HISS gives interstitial O near the interface of ZrO2/SiO2 on Si(001) (0.9 Å into the amorphous SiO2 from interface 1, the upper (001) face of Si against SiO2, bonded to 2 Si at charge +1, bonded to 2 Si at charge -2, Fermi level at the VBM of Si, against O2 molecules) (remark: one site in one model; the defect moves or rebonds away from this site; not converged with the cell's size; its depth differs with its charge; not checked against measurements) a formation energy (charge -2) of -1.58 eV.

r2SCAN+rVV10 predicts that an MFM capacitor at 0 V (ferroelectric: tetragonal P4mm BaTiO3 (001), both electrodes: Pt (001)) (17 cation planes thick, ending in BaO, fcc Pt strained to fit the film, abrupt single-domain model, with Ca in place of all the outermost cations at its top interface, polarized away from the top interface, planes counted from the interface that the polarization points away from) (remark: not checked against measurements) has an out-of-plane polar cation-anion offset in cation plane 13 of 0.14 Å, an out-of-plane polar cation-anion offset in cation plane 14 of 0.15 Å, an out-of-plane polar cation-anion offset in cation plane 15 of 0.15 Å, an out-of-plane polar cation-anion offset in cation plane 16 of 0.14 Å and an out-of-plane polar cation-anion offset in cation plane 17 of 0.17 Å.

r2SCAN predicts that a substitutional Bi impurity at the Ga site in beta-gallium sesquioxide (C2/m) (on the Ga site with 6 O neighbours at a mean 2.00 Å, net spin 1 μB at charge +1 and 0 μB at charge 0) (remark: the host also self-traps holes; such energies were too low in their lab check) has a vertical emission energy if radiative (hole capture at charge 0) of 0.47 eV and a vertical photoionization energy (hole release from charge +1) of 2.20 eV.

r2SCAN predicts that Ru_i diffusion in anatase titanium(IV) oxide (path: the lowest for long-range travel, charge +2) (remark: not checked against measurements) has a migration barrier at a hydrostatic volume change of -1.5% of 1.589 eV, a migration barrier at a hydrostatic volume change of +1.5% of 1.579 eV, a migration barrier at -2% biaxial strain in the (001) plane of 1.619 eV, a migration barrier at +2% biaxial strain in the (001) plane of 1.459 eV, a migration barrier at -1% strain under uniaxial stress along [100] in the most favourable orientation of 1.588 eV and a migration barrier at +1% strain under uniaxial stress along [100] in the most favourable orientation of 1.553 eV.

RPBE//rev-vdW-DF2 predicts that AlI3 adsorbed on Al-terminated Al3Ta(110) precovered with 15.1 F per nm² (1.4 nm² cell) (remark: the same calculation in rev-vdW-DF2 missed its lab check on clean surfaces; the surface itself rearranges; the layer rearranges into a lower form than its reference; it may split as it lands; the layer has a lower arrangement that the search missed; the search may have missed a lower arrangement of the layer; may include a further rebuilding of the surface; it binds differently on the clean surface) has a change in adsorption energy from the clean surface (positive if weaker) of 2.09 eV.

r2SCAN predicts that an O atom (bonded to 1 In, 1 Ga and 1 Zn; 3.54 Å from the defect) at an O vacancy (charge +2; the missing O was bonded to 2 In, 1 Ga and 1 Zn; nearest metals In at 2.3 Å, In at 2.5 Å, Ga at 2.5 Å, Zn at 2.5 Å and In at 3.3 Å) in amorphous In-Ga-Zn-O (In:Ga:Zn = 1:2:1) (remark: such values missed their lab check; a learned potential made the glass) has a quadrupole coupling C_Q of ¹⁷O of 3.50 MHz and a field-gradient asymmetry η of 0.14.

r2SCAN ΔSCF on r2SCAN+rVV10 geometries gives a surface Ti atom (bonded to 5 N, and to Cl of the adsorbate; level with the adsorbate-free surface's top heavy atom; one of 4 alike) beside the adsorbed product of the step TaCl5 → TaCl4* + Cl* on pristine TiN(100) (coverage 0.86 per nm²) (remark: its lab check passed, but had no case like this; its calibration, in a metal, may not carry over; the product may have lower forms) a core-level Ti 2p3/2 binding energy (from the Fermi level, calibrated to one measured line) of 454.81 eV.

rev-vdW-DF2 gives the band of the antisymmetric Si-N stretch of N bonded to two C and Si (mixed with the symmetric N-C stretch of CH3 bonded to N; one mode per cell) at the reacting site after the step O-SiMe3* + SiH(NMe2)3 → O-SiH(NMe2)2* + SiMe3(NMe2) (earlier: SiMe3(NMe2) binds at O-H and loses NMe2 as HNMe2) on α-cristobalite SiO2(101) slab bearing 4.9 single silanols (≡Si-OH) per square nanometer of surface (1.6 nm² cell) (remark: the product may have lower forms) a mean length of the stretching bonds of 1.732 Å.

r2SCAN predicts that Sn on Ni's site in Ni3Si (Pm-3m) has a Bader charge of Sn of 0.52 e, a magnetic moment of Sn of 0 μB, a relaxation volume of 11.4 Å³, a shortest Sn-Ni distance of 2.49 Å and a shortest Sn-Si distance of 2.69 Å.

r2SCAN on HSE06 geometries predicts that Al on Si's site next to F on O's site in Si2N2O (Cmc21) (charge -1, spin 1/2, about C1 symmetry, nucleus: N with 3 Si at 1.72 to 1.75 Å, 1.75 Å from the atom with the most spin) (remark: this charge is never the stable one) has a quadrupole coupling eQVzz/h of ¹⁴N of -2.30 MHz and a net spin on the atom (in its Voronoi cell) of 0.022 electrons.

PBE0-D3(BJ)/SMD//B3LYP-D4 gives the reaction H2O2 + SiF2(OH)2 → H2O + SiF2(OH)(OOH) in aqueous solution (undissociated molecules at 1 mol/L in pure water, no explicit solvent) (remark: checked against only a few measurements) a Gibbs energy of reaction at 25 °C of 36.5 kJ/mol.

r2SCAN gives a Ge dangling bond (backed by two Si and one Ge) near the interface of SiO2 on relaxed Si0.5Ge0.5(001) (0.5 Å into the Si0.5Ge0.5 from interface 2, total charge 0, reaction: Ge• + NH3 → Ge-NH2 + H) (remark: one path at one site in one model; the bonds that change differ from those named; the released atom ends up bonded, not free; not checked against measurements) an energy of the transition state relative to the neutral dangling bond alone and NH3 in the gas of 0.90 eV and an energy of the final state relative to the neutral dangling bond alone and NH3 in the gas of 0.50 eV.

r2SCAN ΔSCF on r2SCAN+rVV10 geometries predicts that an F atom (bonded to 2 Hf of the surface) of reacted F2 (split into 2 × F (on Hf)) on hydroxylated (-111) surface of monoclinic HfO2 (2.3 terminal OH/nm², 2.3 bridging OH/nm², 2.3 H2O/nm²) (coverage 0.76 per nm²) (remark: its lab check passed, but had no case like this; other products may be lower) has a core-level F 1s binding energy (from the vacuum level of the adsorbate-free surface, calibrated to one measured line) of 689.25 eV.

LAK on r2SCAN geometries gives an O atom (bonded to 4 Zn; 2.69 Å from the defect) at interstitial H (charge +1; as a hydroxyl; nearest metals Zn at 2.4 Å, Zn at 2.5 Å, Zn at 2.5 Å, Zn at 2.6 Å and Zn at 2.6 Å) in amorphous In-Zn oxide (In:Zn = 1:5) (remark: such values missed their lab check; a learned potential made the glass; includes a lasting rearrangement of the glass) a quadrupole coupling C_Q of ¹⁷O of -1.49 MHz.

optB88-vdW//rev-vdW-DF2 predicts that H–O bond cleavage in adsorbed OH, leaving H* and O*, on CoSi2(110) with mixed Co/Si termination (remark: the same calculation in rev-vdW-DF2 missed its lab check) has an activation barrier from the adsorbed reactant of 0.85 eV.

ωB97M-V/C-PCM//B3LYP-D4 predicts that the aqueous cleavage of the In-As bond of In(OH)2(H2O)-AsH2 (a cluster model of InAs) by water (no further explicit waters, etchant at 1 mol/L, hydrolysis) (remark: this method missed its lab check; the metal has fewer neighbors than in many solids, so may react far more easily than its film; the metal may hold too few waters; ωB97M-V's barriers on metals are below measured ones) has a Gibbs energy barrier at 25 °C (largest rise from the reactants or any minimum reached first) of 126.0 kJ/mol and a log10 of the Eyring rate per bond in s⁻¹ (25 °C, in pure water) of -9.3.

ωB97M-V//ωB97X-D3(BJ) gives the product complex of the vapor-phase ligand redistribution MoH(O)2Br + AlH3 → MoH2(O)2 + AlH2Br (singlet) (remark: not checked against measurements) an enthalpy at 298 K relative to the separated reactants of -191.5 kJ/mol.

rev-vdW-DF2 gives the reaction Mo(CH2CHCH2)Cp(CO)2* → Mo(CH2CHCH2)(CO)2* + (Cp)* on Mo(111) (remark: this method missed its lab check; the barrier may be far too high, as the path may not begin at the reactant's lowest pose; only an estimate, as no saddle converged) an activation barrier from the adsorbed reactant of 1.32 eV and an energy of the transition state relative to the gas-phase reactant of -3.58 eV.

r2SCAN gives a pair made of a substitutional C impurity at the S site and a substitutional Ti impurity at the Mo site in molybdenite (moly disulfide) (P63/mmc) (2H polytype, at the measured lattice, charge 0, atom: Ti with 1 C at 2.05 Å and 5 S at 2.38 to 2.43 Å, part of the defect) a Bader charge of Ti (ground state) of 1.64 e.

ωB97M-V/C-PCM//B3LYP-D4 with no outer waters and a literature proton hydration energy gives the aqueous half-reaction [Cu(C4H4O5)(H2O)5] + e⁻ ⇌ [Cu(C4H4O5)(H2O)3]⁻ + 2 H2O (ligand, in any protonation state: L-malate) (remark: the same calculation in ωB97M-V/SMD missed its lab check) a standard reduction potential vs SHE of 0.25 V.

PBEsol ΔSCF on r2SCAN geometries predicts that B on C's site next to Ge on Si's site in 4H-SiC (P63mc) (4H polytype, charge -1, on the C site with 4 Si at 1.89 Å and the Si site with 4 C at 1.89 to 1.90 Å, atom: Ge with 1 B at 1.95 Å and 3 C at 1.97 to 1.98 Å, part of the defect) (remark: such values missed their lab check) has a core-level Ge 2p binding-energy shift (relative to Ge on Si's site at charge 0) of -1.02 eV.

r2SCAN+rVV10 on r2SCAN geometries predicts that cleavage through a sheet of Cu on Rh sites in the (111) plane of elemental rhodium (Rh) (Fm-3m) (4.0 Cu per nm² or 1 per 4 primitive cells of the plane, neutral cell, cut between atomic planes 2.19 Å apart) (remark: not checked against measurements; r2SCAN probably overstates the clean faces' magnetism) has a change in the rigid work of separation per Cu atom (from the pure crystal's) of -0.40 eV, a peak traction (in rigid separation, estimated at r2SCAN's peak opening) of 35.0 GPa and a relative change in the peak traction (from the pure crystal's, estimated at r2SCAN's peak opening) of -5.7 %.

HSE06 predicts that Na on Al's site in α-Al2O3 (R-3c) (charge 0, spin 1, about C1 symmetry, nucleus: O with 3 Al at 1.87 to 1.96 Å and 1 Na at 2.11 Å, with the most spin, mean of 2 alike) has a net p spin on the atom (in its PAW sphere) of 0.534 electrons.

HSE06 gives a normal Ge–Ge bond carrying 2 additional F atoms close to the interface of Ge(001) with nitrided GeO2 (1.1 Å into the Ge from interface 2) (remark: one site in one model) a net spin moment (charge state -2) of 0.00 μB.

r2SCAN gives an O atom (bonded to 2 In and 2 Ga; to 2 In and 1 Ga without the defect; 3.15 Å from the defect) at an O vacancy holding one H (charge -1; as H on metal; the missing O was bonded to 2 In, 1 Ga and 1 Zn; nearest metals Ga at 2.1 Å, In at 2.1 Å, Zn at 2.5 Å, In at 2.5 Å and In at 3.6 Å) in amorphous In-Ga-Zn oxide (In:Ga:Zn = 3:2:1) (remark: not checked against measurements; a learned potential made the glass; metals trap two of the electrons, and in HSE06 such forms are almost never as stable as charge +1; includes a lasting rearrangement of the glass; without the cell's charged background, about 0.2 eV higher per unit of positive charge; with the core hole its sign may differ) an initial-state O 1s binding-energy shift (relative to its element's mean in the defect-free film) of -0.14 eV and an initial-state O 1s binding-energy shift (relative to the same atom without the defect) of 0.20 eV.

LDA on r2SCAN+rVV10 geometries predicts that a shorted FeCAP made of (001)-oriented Pca21 Hf0.5Zr0.5O2 and (111)-oriented, tantalum-terminated TaN electrodes (8 cation planes thick, ordered alloy, rock-salt TaN strained to fit the film, abrupt single-domain model, polarization counted from cubic fluorite, with 1/2 F added for each outermost cation at its top interface, polarized away from the top interface) (remark: not checked against measurements; an electrode reconstructed) has an out-of-plane electric field in the film (negative if it opposes the polarization) of 2.3 MV/cm.

r2SCAN predicts that B trapped at a vacancy of Zr in zirconium disilicide (ZrSi2) (Cmcm) (remark: not checked against measurements) has a log10 of the vacancies per host atom needed to trap half of the B (100 °C) of -20.6, a log10 of the vacancies per host atom needed to trap half of the B (400 °C) of -11.9 and a log10 of the vacancies per host atom needed to trap half of the B (800 °C) of -7.9.

RPBE on r2SCAN geometries gives a neutral vacancy on the Pd sublattice in dipalladium silicide (Pd2Si) (P-62m) (rich limits set by the pure elements or spontaneous vacancies, ignoring other compounds) (remark: not checked against measurements) a formation energy (Pd-rich) of 1.44 eV and a formation energy (Si-rich) of 0.45 eV.

LDA predicts that Hf0.5Zr0.5O2:(Sc,P) in the polar Pca2₁ phase, on 6.25% and 6.25% of cation sites respectively (stress-free, one quasi-random Hf14Zr14Sc2P2O64 cell, single domain, axis 1 the long one and 3 along the polarization as counted from fluorite) (remark: not checked against measurements; uncertain, as one strain is very soft; linear only in small strains; functionals disagree widely) has a piezoelectric constant d33 of -0.5 pm/V.

TASK on r2SCAN+rVV10 geometries gives a shorted capacitor of polar (Pca21) Hf0.5Zr0.5O2 (001) between Si-ended CoSi2(001) electrodes (8 cation planes thick, ordered alloy, fluorite-type CoSi2 strained to fit the film, abrupt single-domain model, polarization counted from cubic fluorite, with 1/2 H added for each outermost cation at its top interface, polarized toward the top interface) (remark: not checked against measurements; the electrode is strained by up to 5.1%) an out-of-plane electric field in the film (negative if it opposes the polarization) of -3.1 MV/cm.

HSE06 on r2SCAN geometries predicts that an extra Y atom in hydrogenated amorphous silicon carbide (SiC:H) with 42% H (charge +3, Fermi level at mid-gap, mean over cells' lowest sites) (remark: not checked against measurements; the glass is a bond-switching model; the glass settled further in some cells) has a solution energy (against a free Y atom) of -0.06 eV.

harmonic transition-state theory on optB88-vdW//rev-vdW-DF2 predicts that the MoSi2(110) surface step MoOI4(a) → MoOI3(a) + I(a) (tetragonal phase, Mo/Si-terminated) (remark: the same calculation in rev-vdW-DF2 missed its lab check on barriers) has a log10 of the forward rate constant in s⁻¹ (200 °C) of 11.3, a log10 of the forward rate constant in s⁻¹ (300 °C) of 11.5, a log10 of the forward rate constant in s⁻¹ (400 °C) of 11.6, a log10 of the backward rate constant in s⁻¹ (300 °C, per site at unit coverages) of 6.2 and a log10 of the reaction probability per collision from the gas (300 °C) of 0.0.